Within PBEsol, ZrAuZn4 (space group P6/mmm) (remark: without LO-TO splitting) is found to have an ω_max(Γ) of 228 cm⁻¹.

Zn2Si2PAs3 (space group C2) (+2% biaxial strain in the (001) plane) was studied in r2SCAN (remark: without LO-TO splitting), where its ω_max(Γ) equals 432 cm⁻¹.

Within r2SCAN, rhombohedral ordered In0.4Al0.6N (space group R3m) (+2% biaxial strain in the (0001) plane) (remark: without LO-TO splitting) is found to have an ω_max(Γ) of 829 cm⁻¹.

tetragonal CaZnBi intermetallic (space group I4/mmm) was studied in r2SCAN (remark: without LO-TO splitting), where its ω_max(Γ) equals 195 cm⁻¹.

tetragonal FeNiAl2 intermetallic (space group P4/mmm) was studied in HSE06 (remark: without LO-TO splitting), where its ω_max(Γ) equals 428 cm⁻¹.

Within PBEsol, LiNbO2 (space group P63/mmc) (+1.6% biaxial strain in the (11-20) plane) (remark: without LO-TO splitting) is found to have an ω_max(Γ) of 692 cm⁻¹.

cubic TiRh3 intermetallic (space group Pm-3m) (-3% uniaxial strain along [001]) was studied in PBEsol (remark: without LO-TO splitting), where its ω_max(Γ) equals 231 cm⁻¹.

Within PET-MAD-S 1.6 (machine-learned potential), monoclinic yttrium niobium selenide (YNbSe4) (space group C2/c) (-2% biaxial strain in the (010) plane) (remark: without LO-TO splitting) is found to have an ω_max(Γ) of 300 cm⁻¹.

tetragonal ScPtPd2 intermetallic (space group P4/mmm) (at 5 GPa) was studied in r2SCAN (remark: without LO-TO splitting), where its ω_max(Γ) equals 227 cm⁻¹.

Within r2SCAN, trigonal GeSi5C6 (space group P3m1) (remark: without LO-TO splitting) is found to have an ω_max(Γ) of 944 cm⁻¹.

Co4Rh (space group I4/m) (+2% biaxial strain in the (001) plane) was studied in r2SCAN (remark: without LO-TO splitting), where its ω_max(Γ) equals 235 cm⁻¹.

D019 MoCo3 (space group P63/mmc) was studied in r2SCAN (remark: without LO-TO splitting), where its ω_max(Γ) equals 294 cm⁻¹.

Within HISS, orthorhombic barium metavanadate (BaV2O6) (space group Pbam) (on the lattice of BaNb2O6) (remark: without LO-TO splitting) is found to have an ω_max(Γ) of 1017 cm⁻¹.

SrZnSn (space group P63/mmc) was studied in PET-OMat-S (machine-learned potential) (remark: without LO-TO splitting), where its ω_max(Γ) equals 178 cm⁻¹.

Within PBEsol, tetragonal Ti2Ru4AgAl3 intermetallic (space group P4mm) (remark: without LO-TO splitting) is found to have an ω_max(Γ) of 387 cm⁻¹.

Within r2SCAN, monoclinic Pb6SSe5 (space group C2/m) (remark: without LO-TO splitting) is found to have an ω_max(Γ) of 166 cm⁻¹.